| compound | symmetry | case | functional | calculated energy gap [eV] |
|---|---|---|---|---|
| monoclinic Pb₂TeSeO₆ | Pm, #6 | -3% uniaxial strain along [010], other dimensions held | DFT (PBEsol) | 2.40 |